Computed values

crystal	space group	case	method	remark	result
AlCl2* + NiCl2* → AlCl3* + NiCl* step on the (100) surface of NiAl with Al termination	-	-	rev-vdW-DF2	the saddle has no imaginary mode on a rigid slab; the saddle is only one stage's, and another may be higher; DFT didn't follow the whole path	length of the breaking Ni-Cl bond in the transition state 2.36 Å; transition-state Al–Cl distance for the bond being formed 3.42 Å; Q_ads^TS (Bader, net) -3.04 e; ZPVE correction to the forward barrier height -0.01 eV
cleavage of Hf-O in Hf(OH)3-OHf(OH)3 by HOOC-COOH in water, Hf(OH)3-OHf(OH)3 being a cluster model of HfO2	-	1 M etchant, 3 more waters treated explicitly, bond from the metal to the incoming group forms first	r2SCAN-D4/SMD//B3LYP-D4	this method missed its lab check; in ωB97M-V/SMD it lies below a neighboring minimum, so is no barrier from that side; includes the metal's uptake of water; the metal may hold too few waters; forms with a further bridge, which can be much lower, were left out	G(TS1) − G(separated reactants) for Hf–O formation at 25 °C -104.5 kJ/mol
P21/c monoclinic phase of HfO2 with Pr dopants at 12.5% of cation sites and charge-neutralizing O vacancies at 3.12% of sites	-	zero stress, one Hf28Pr4O62 special quasirandom structure (SQS)	HSE06 on r2SCAN+rVV10 geometries	not checked against measurements; the polar phase is strongly distorted; 4f levels left out	ΔE_HOMO relative to the polar Pca2_1 phase, aligned at the anions -0.08 eV; ΔE_CBM vs polar Pca21 phase (anion alignment) -0.35 eV
monoclinic ZrO2	P21/c	C on O's site next to Y on Zr's site, charge -1, on the O site with 4 Zr at 2.15 to 2.27 Å	DFT (r2SCAN)	such values missed their lab check	O 1s BE(defective) − BE(pristine), initial state only, single atom, higher-valued of 2 kinds of site at 3.1 Å from the defect centre -0.23 eV; initial-state O 1s core-level binding-energy shift relative to the perfect crystal (single atom 3.4 Å from the defect center, lower value of the 2 inequivalent sites at that distance) -0.29 eV; O 1s BE(defective) − BE(pristine), initial state only, single atom, higher-valued of 2 kinds of site at 3.4 Å from the defect centre -0.22 eV; O 1s initial-state CLS (binding-energy scale, perfect-crystal reference) of one atom at a distance of 3.5 Å from the defect centre -0.40 eV; O 1s initial-state CLS (binding-energy scale, perfect-crystal reference) of one atom at a distance of 3.6 Å from the defect centre -0.38 eV
initially bare monoclinic WO3(001), after replacing 1.8 O per nm² by 2 Br each	-	1.08 nm² cell	r2SCAN+rVV10	-	vacuum level shift relative to the unmodified surface, referenced to the electrostatic potential deep in the slab 0.21 eV
reaction Sc(Me-amd)Cp2* → Sc(CH3NC(CH3)NCH2)Cp2* + H* on Sc/Si-terminated ScSi(010) (axes c < a < b)	-	Me-amd: N,N'-dimethylacetamidinate	r2SCAN+rVV10//rev-vdW-DF2	this method puts whole depositions too far uphill; an adsorbate's ring lies on the surface, and has nearly left its metal	reaction energy relative to isolated adsorbed species, without coadsorbate interactions 0.09 eV
C	Fd-3m	Be at a substitutional site (BeC), q = +1, S = 3/2, approximately Td symmetry	hybrid DFT (HSE06)	such values missed their lab check; not corrected for spin contamination; values under 150 MHz may be the supercell's	spin-spin dipolar zero-field splitting parameter D 0.00 MHz; absolute value of the rhombic ZFS parameter E (spin-spin part) 0.00 MHz
lone Ru adatom at a step of Au(100) whose edge runs along a close-packed row	-	-	transition-state theory on PBEsol with r2SCAN+rVV10's prefactor	the same calculation in r2SCAN+rVV10 missed its lab check on barriers; the adatom is metastable, as it's lower once it enters or rearranges the surface	rate constant k(25 °C) per path for descent of the step by hopping 4.9e-15 s⁻¹; rate constant k(100 °C) per path for descent of the step by hopping 1.3e-09 s⁻¹; rate constant k(250 °C) per path for descent of the step by hopping 0.0020 s⁻¹; rate constant k(400 °C) per path for descent of the step by hopping 5.3 s⁻¹